{"compound": "HoPo", "space_group": "I4/mmm", "system": "+3% biaxial strain in the (001) plane, other dimensions held", "method": "MS-PBEl", "density of electronic states g(E) within roughly 0.4 eV on either side of the Fermi level [states/eV per atom]": 1.034, "maximum atom-resolved spin moment [μ_B]": 3.346}
{"compound": "Mo2Ru7Co3", "space_group": "Pm", "method": "r²SCAN", "density of electronic states g(E) within roughly 0.4 eV on either side of the Fermi level [states/eV per atom]": 0.891, "spin polarization ratio near the Fermi energy [%]": -9.34, "maximum atom-resolved spin moment [μ_B]": 1.559}
{"compound": "Hf3Ta2TiN6", "space_group": "No. 156", "method": "AM05", "density of electronic states g(E) within roughly 0.4 eV on either side of the Fermi level [states/eV per atom]": 0.269}
{"compound": "SnAl2GeP4", "space_group": "No. 38", "system": "Amm2 order with 100% unlike pairs", "method": "DFT-LDA", "density of electronic states g(E) within roughly 0.4 eV on either side of the Fermi level [states/eV per atom]": 0.249}
{"compound": "HfZr2Ru4Ge2Si2", "space_group": "No. 71", "system": "on the lattice of HfZr2Ni4Ge2Si2", "method": "DFT-LDA", "density of electronic states g(E) within roughly 0.4 eV on either side of the Fermi level [states/eV per atom]": 0.552}
{"compound": "C20H16Br4FeS8Se8", "space_group": "No. 2", "system": "-0.8% biaxial strain in the (010) plane", "method": "DFT-LDA", "density of electronic states g(E) within roughly 0.4 eV on either side of the Fermi level [states/eV per atom]": 0.118, "spin polarization ratio near the Fermi energy [%]": -40.92, "maximum atom-resolved spin moment [μ_B]": 3.488}
{"compound": "V2Pt3S5Se5", "space_group": "P3m1", "method": "r²SCAN+D3(BJ)", "density of electronic states g(E) within roughly 0.4 eV on either side of the Fermi level [states/eV per atom]": 0.374, "spin polarization ratio near the Fermi energy [%]": 70.27, "maximum atom-resolved spin moment [μ_B]": 1.447}
{"compound": "Pt2Ag", "space_group": "No. 65", "method": "DFT-LDA", "density of electronic states g(E) within roughly 0.4 eV on either side of the Fermi level [states/eV per atom]": 0.998}
{"compound": "Cr2TaNbC4", "space_group": "No. 74", "system": "Imma order with 46% unlike pairs", "method": "optPBE-vdW", "density of electronic states g(E) within roughly 0.4 eV on either side of the Fermi level [states/eV per atom]": 0.559, "spin polarization ratio near the Fermi energy [%]": 29.44, "maximum atom-resolved spin moment [μ_B]": 1.797}
{"compound": "HfScCu2Si2", "space_group": "No. 11", "system": "+2.4% biaxial strain in the (100) plane", "method": "DFT-LDA", "density of electronic states g(E) within roughly 0.4 eV on either side of the Fermi level [states/eV per atom]": 0.459}
{"compound": "Sc6Bi2SbSe3", "space_group": "No. 12", "method": "DFT-LDA", "density of electronic states g(E) within roughly 0.4 eV on either side of the Fermi level [states/eV per atom]": 0.519}
{"compound": "Ti6CrCo5", "space_group": "Cmmm", "method": "r²SCAN", "density of electronic states g(E) within roughly 0.4 eV on either side of the Fermi level [states/eV per atom]": 0.596, "spin polarization ratio near the Fermi energy [%]": 46.72, "Voigt–Reuss–Hill shear modulus [GPa]": 85.63, "polycrystalline Young's modulus (Hill) [GPa]": 218.2, "maximum atom-resolved spin moment [μ_B]": 1.270, "VRH Poisson's ratio": 0.274}
{"compound": "Ga5Te6", "space_group": "No. 12", "method": "r²SCAN-L", "density of electronic states g(E) within roughly 0.4 eV on either side of the Fermi level [states/eV per atom]": 0.318}
{"compound": "MnCo2Al2Ga2", "space_group": "No. 22", "method": "DFT-LDA", "density of electronic states g(E) within roughly 0.4 eV on either side of the Fermi level [states/eV per atom]": 0.659, "spin polarization ratio near the Fermi energy [%]": -31.76, "maximum atom-resolved spin moment [μ_B]": 1.319}
{"compound": "LuCo3CuC", "space_group": "No. 191", "system": "on the lattice of LaCo3CuC", "method": "GGA-PBEsol", "density of electronic states g(E) within roughly 0.4 eV on either side of the Fermi level [states/eV per atom]": 1.063}
{"compound": "LuSe5", "space_group": "Cmcm", "system": "on the lattice of ScSe5", "method": "rev-vdW-DF2", "density of electronic states g(E) within roughly 0.4 eV on either side of the Fermi level [states/eV per atom]": 0.372}
{"compound": "Ti8CdCu3", "space_group": "No. 12", "method": "r²SCAN", "density of electronic states g(E) within roughly 0.4 eV on either side of the Fermi level [states/eV per atom]": 0.792}
{"compound": "NiVO4", "space_group": "No. 13", "system": "-2.25% uniaxial strain along [010]", "method": "GGA-PBEsol", "density of electronic states g(E) within roughly 0.4 eV on either side of the Fermi level [states/eV per atom]": 0.434, "spin polarization ratio near the Fermi energy [%]": 32.07, "maximum atom-resolved spin moment [μ_B]": 0.576, "energy difference ΔE with respect to the unstrained lattice [meV per atom]": 3.493, "uniaxial stress (+ tensile, − compressive) [GPa]": -5.376}
{"compound": "TiVPb2S8", "space_group": "No. 164", "system": "on the lattice of TiVSn2S8", "method": "r²SCAN+D3(BJ)", "density of electronic states g(E) within roughly 0.4 eV on either side of the Fermi level [states/eV per atom]": 0.316, "spin polarization ratio near the Fermi energy [%]": 56.48, "maximum atom-resolved spin moment [μ_B]": 1.295}
{"compound": "W2MoAl7Co", "space_group": "No. 8", "method": "vdW-DF2", "density of electronic states g(E) within roughly 0.4 eV on either side of the Fermi level [states/eV per atom]": 0.601}
{"compound": "Sn2S2TeSe", "space_group": "No. 26", "method": "r²SCAN+D3(BJ)", "density of electronic states g(E) within roughly 0.4 eV on either side of the Fermi level [states/eV per atom]": 0.115}
{"compound": "Ba3NiRu2Ir3As6", "space_group": "No. 22", "system": "+2.4% biaxial strain in the (100) plane", "method": "r²SCAN", "density of electronic states g(E) within roughly 0.4 eV on either side of the Fermi level [states/eV per atom]": 0.574, "energy difference ΔE with respect to the unstrained lattice [meV per atom]": 11.33, "average in-plane normal stress (+ tensile, − compressive) [GPa]": 3.308}
{"compound": "ZrIr2Si3", "space_group": "I4/mmm", "method": "GGA-PBEsol", "density of electronic states g(E) within roughly 0.4 eV on either side of the Fermi level [states/eV per atom]": 0.474}
{"compound": "TiCoNiAl", "space_group": "No. 131", "method": "GGA-PBEsol", "density of electronic states g(E) within roughly 0.4 eV on either side of the Fermi level [states/eV per atom]": 0.813, "total-energy difference E − E(ordered F-43m) [meV per atom]": 84.07}